First-principles data

Task: estimate the r2SCAN result for the recoil ejection of O from the surface of adsorbate-free ZnO(10-10) (wurtzite) (O recoil at polar 50° from the outward normal, random open azimuth, O outermost with 3 bonds to surface Zn atoms, 1.34 nm² slab cell, 0 K).
Answer: average O-Zn bond length to the surface before the kick 1.89 angstrom, QTAIM charge of the kicked O atom prior to the kick -1.22 e and average QTAIM charge of the Zn atoms directly bonded to it before the impulse 1.25 e